rev-vdW-DF2//r2SCAN+rVV10 predicts that the etch step (*O)2SiF2 + PF5(g) → (*O)SiF3 + *OPF4 (PF5 breaking the Si-O back bond) on hydroxylated α-quartz SiO2(0001) (9.7 geminal silanols/nm²) (simulation cell of 1.44 nm²) (remark: r2SCAN+rVV10 missed its lab check on barriers) has a reaction barrier measured from the adsorbed initial state of 3.03 eV, a TS energy relative to isolated reactants of 2.67 eV, a reverse barrier of 0.46 eV and an overall energy barrier (largest rise from any state to a later one) of 3.03 eV. HSE gives an O vacancy with added F near the interface of amorphous SiO2 on amorphous InGaZnO4 (model 2) (0.5 Å into the amorphous InGaZnO4 from interface 1) (remark: one site in one model; includes a wider rearrangement of the stack; not checked against measurements) an E_bind of F (isolated-atom reference, positive = stable against loss of the atom), same charge +1 with and without the atom of 6.20 eV. ωB97X-D3(BJ) gives gaseous RuO3F2⁺ (doublet, rearranged, cation of: difluorotrioxoruthenium) a ZPVE of 0.401 eV, a harmonic wavenumber of the lowest-frequency vibration of 153 cm-1 and a harmonic wavenumber of the highest-frequency mode of 1364 cm-1. r2SCAN-D4//PBE0-D3(BJ) predicts that the gas-phase reaction W(CO)4 → W(CO)3 + CO (remark: this method missed its lab check) has a bond dissociation enthalpy, ΔH_298 of 204.9 kJ mol⁻¹. r2SCAN+rVV10 predicts that strontium-doped ZrO2 in the polar Pca2_1 phase, Sr on 3.12% of cation sites with compensating V_O on 1.56% of O sites (biaxially strained (-3%) (001) film, one Zr31SrO63 special quasi-random supercell, monodomain state, direction 1 the long axis and direction 3 the polar axis, with P measured from fluorite) (remark: not checked against measurements) has a stiffness coefficient C11 of 441 GPa, a stiffness coefficient C22 of 351 GPa, a stiffness coefficient C33 of 393 GPa, a stiffness coefficient C23 of 145 GPa, a stiffness coefficient C13 of 141 GPa and a stiffness coefficient C12 of 204 GPa. DFT-LDA predicts that wurtzite Al0.75Sc0.25N alloyed with Ga at 16.7% of the cation sites (biaxially strained (-3%) (0001) film, single Al28Sc12Ga8N48 SQS, coherent polarization reversal through the layered hexagonal phase) (remark: not checked against measurements) has an energy barrier for polarization reversal of 545.1 meV per formula unit and an energy difference between the reversed and initial states at fixed dopant positions of 4.0 meV per formula unit. DLPNO-CCSD(T)/CBS//B3LYP-D4 plus ωB97M-V/SMD solvation predicts that the aqueous SiH2F-H + H2O reaction (Si-H cleavage) (pure water, 3 explicit water molecules added, via the associative pathway) (remark: this method missed its lab check; no saddle was found, so a constrained structure stands in for it; in ωB97M-V/SMD it lies below a neighboring minimum, so is no barrier from that side) has a Gibbs free energy of the first transition state (Si-O bond formation) relative to the separated reactants at 25 °C of 20.1 kJ mol⁻¹. RPBE//rev-vdW-DF2 gives the reaction Co(iPr-amd)* → Co* + iPr-amd* on Co(0001) (iPr-amd: N,N'-diisopropylacetamidinate) (remark: this method puts whole depositions too far uphill) a ΔrE for separately adsorbed species of 0.16 eV. DFT-LDA gives perovskite-phase SrHfO3 with 2 nitrogen substituted for oxygen and 1 oxygen vacancy for every 8 formula units (lowest-energy config. found, stress = 0, SG P1, pseudocubic a ≤ b ≤ c) (remark: the same calculation in r2SCAN+rVV10 missed its lab check) a wavenumber of the soft transverse optical phonon polarised along a of 193 cm-1, a frequency of the soft mode polarized along b of 93 cm-1, a c-axis soft-mode frequency of 40 cm-1, a proportion of the ionic dielectric response along a arising from the soft phonon of 0.09, a b-axis soft-mode contribution normalized to the b-axis ionic dielectric constant of 0.11 and a proportion of the ionic dielectric response along c arising from the soft phonon of 0.12. LAK + a wind-force scattering model predicts that a single Al self-diffusion hop by the vacancy mechanism in Pt2Al3 [No. 164] (2.87 Å hop from the Al 2d site to a symmetry-equivalent site, Δr = (0.33, 0.67, -0.29) in fractional coordinates) (remark: the same calculation in r2SCAN missed its lab check; its sign is often wrong in transition metals) has a K (= Z*w·ρ, j ∥ jump direction, negative along the electron flow) of -89 μΩ cm. HSE06 on r2SCAN geometries predicts that an H atom (of a hydroxyl; nearest O at 0.972 and 2.28 Å; its O has Zn at 2.05 Å (which has 5 O), In at 2.24 Å (6 O), Zn at 2.24 Å (4 O)) at interstitial H (charge -1; as a hydroxyl; nearest metals Zn at 2.5 Å, In at 2.6 Å, Zn at 2.6 Å, Zn at 2.9 Å and Zn at 3.0 Å) in amorphous In-Ga-Zn-O (In:Ga:Zn = 1:1:2) (remark: such values missed their lab check, which had only other elements; a learned potential made the glass; it may ionize in a larger cell; metals trap two of the electrons, and in HSE06 such forms are almost never as stable as charge +1; includes a lasting rearrangement of the glass) has a ²H QCC (C_Q) of 0.289 MHz and an EFG tensor asymmetry of 0.01. scalar-relativistic r2SCAN gives a free pair of neutral cesium and tantalum atoms (lab energies for Cs on stationary Ta, classical scattering off the repulsive wall of the lowest electronic state found) (remark: not checked against measurements) a nuclear stopping cross section at 173 eV of 504 eV Å², a nuclear stopping cross section at 520 eV of 964 eV Å², a nuclear stopping cross section at 1734 eV of 1820 eV Å² and a nuclear stopping cross section at 5203 eV of 3060 eV Å². HSE06 on r2SCAN geometries gives an In atom (bonded to 6 O; 3.58 Å from the defect) at an O vacancy (charge 0; the missing O was bonded to 3 In; nearest metals In at 1.8 Å, In at 1.9 Å, In at 2.7 Å, Zn at 3.0 Å and Zn at 3.3 Å) in a-In-Zn-O (cation ratio In:Zn = 1:1) (remark: such values missed their lab check, which had only other elements; a learned potential made the glass) a C_Q (e²qQ/h) of ¹¹⁵In of -187 MHz. rev-vdW-DF2//r2SCAN+rVV10 predicts that InMe3 adsorbed on AlN(0001), with NH2 on three in four of the top Al atoms and NH3 on the rest (molecularly adsorbed at 1.00 per nm²) (remark: not checked against measurements; the slab has an unscreened polarization field) has a ΔE_ads (negative means binding) of -0.69 eV. harmonic transition-state theory on r2SCAN+rVV10//rev-vdW-DF2 predicts that the decomposition of surface-bound CHC(O)CHC(C)O to surface-bound CC(O)CHC(C)O and hydrogen adatom on Rh(211) (remark: the same calculation in rev-vdW-DF2 missed its lab check on barriers; the slab's lower magnetic state isn't used) has a log10 of the forward rate constant in s⁻¹ at 200 °C of 9.1, a log10 of the forward rate constant in s⁻¹ at 300 °C of 9.9, a log10 of the forward rate constant in s⁻¹ at 400 °C of 10.4 and a 300 °C reverse rate constant per site at unit coverages, log10(k/s⁻¹) of 3.3. r2SCAN+rVV10 gives HCl-modified α-Al2O3(0001) (5.1 molecules/nm² adsorbed on the bare surface) (surface area of 1.37 nm² per cell) (remark: from a provisional projection) a pre-modification mean ICOHP of the back bonds to Al that survive, at surface O that becomes bonded to 1 added H of -5.83 eV and an average O-Al back-bond ICOHP after surface modification (unbroken bonds, surface O with 1 added H) of -4.00 eV.